DFT results

r2SCAN-D4//ωB97X-D3(BJ) predicts that dissociative electron attachment to gas-phase B(CF3)3 producing B(CF3)2⁻ and CF3 (remark: not checked against measurements; a ground state's spin is unsure) has a thermochemical threshold energy at 0 K of 1.72 eV.
r2SCAN-D4//ωB97X-D3(BJ) gives the gas-phase dissociative electron attachment e⁻ + AlFI → AlF + I⁻ (remark: not checked against measurements) a thermochemical threshold energy at 0 K of -1.20 eV.
r2SCAN-D4//ωB97X-D3(BJ) gives the gas-phase dissociative ionization e⁻ + Sn(CH2Ph)Cl3 → SnCl3 + CH2Ph⁺ + 2 e⁻ (remark: not checked against measurements) a thermochemical threshold energy at 0 K of 9.44 eV.
CCSD(T)//ωB97X-D3(BJ) gives the gas-phase reaction e + SiH3OO → SiH3⁺ + O2 + 2e (parent molecule: silylperoxyl radical) (remark: not checked against measurements) a thermochemical threshold energy at 0 K of 10.19 eV.
ωB97M-V//ωB97X-D3(BJ) gives the gas-phase ion-pair formation e⁻ + Sr(O2CH)2 → Sr(O2CH)⁺ + O2CH⁻ + e⁻ (remark: not checked against measurements) a thermochemical threshold energy at 0 K of 7.28 eV.
CCSD(T)//ωB97X-D3(BJ) predicts that dissociative electron capture by gaseous Si2F6 to give SiF3⁻ and SiF3 (parent molecule: hexafluorodisilane) (remark: not checked against measurements) has a thermochemical threshold energy at 0 K of 1.33 eV.
PBE0-D3(BJ)//ωB97X-D3(BJ) gives the gas-phase dissociative ionization e⁻ + SnFBr2 → SnFBr⁺ + Br + 2 e⁻ (remark: not checked against measurements) a thermochemical threshold energy at 0 K of 11.40 eV.
CCSD(T)//ωB97X-D3(BJ) predicts that Br atom elimination from GaFBr2 upon gas-phase electron capture to leave the GaFBr⁻ anion (remark: not checked against measurements) has a thermochemical threshold energy at 0 K of 0.48 eV.
PBE0-D3(BJ)//ωB97X-D3(BJ) gives the gas-phase dissociative ionization e⁻ + MoH(CO)3 → Mo(CO)3⁺ + H + 2 e⁻ (remark: not checked against measurements) a thermochemical threshold energy at 0 K of 9.73 eV.
CCSD(T)//ωB97X-D3(BJ) gives the gas-phase dissociative electron attachment e⁻ + SiH3(OMe) → SiH3 + OCH3⁻ (remark: not checked against measurements) a thermochemical threshold energy at 0 K of 3.19 eV.
r2SCAN-D4//ωB97X-D3(BJ) gives the gas-phase dissociative electron attachment e⁻ + AsH2(iPr) → AsH2⁻ + iPr (remark: not checked against measurements) a thermochemical threshold energy at 0 K of 1.04 eV.
B2GP-PLYP-D3(BJ)//ωB97X-D3(BJ) predicts that the gas-phase dissociative electron attachment e⁻ + AlH3(NEtMe2) → AlH2(NEtMe2) + H⁻ (remark: not checked against measurements) has a thermochemical threshold energy at 0 K of 3.18 eV.
ωB97M-V//ωB97X-D3(BJ) gives the Ni(PF3)3⁺ + PF3 + 2e⁻ channel in electron ionization of gas-phase Ni(PF3)4 (remark: not checked against measurements; the double hybrid and the other functionals disagree) a thermochemical threshold energy at 0 K of 9.22 eV.
PBE0-D3(BJ)//ωB97X-D3(BJ) gives the gas-phase dissociative ionization e⁻ + MoO2(Me-amd)2 → MoO(Me-amd)2⁺ + O + 2 e⁻ (Me-amd: N,N'-dimethylacetamidinato) (remark: not checked against measurements) a thermochemical threshold energy at 0 K of 10.43 eV.
CCSD(T)//ωB97X-D3(BJ) predicts that the gas-phase ion-pair formation e⁻ + AlMe(nBu) → Al(nBu)⁺ + CH3⁻ + e⁻ (remark: not checked against measurements) has a thermochemical threshold energy at 0 K of 9.12 eV.
CCSD(T)//ωB97X-D3(BJ) gives the gas-phase dissociative electron attachment e⁻ + (CF3)2C=CH2 → (CF3)2CCH + H⁻ (parent molecule: hexafluoroisobutene) (remark: not checked against measurements) a thermochemical threshold energy at 0 K of 4.14 eV.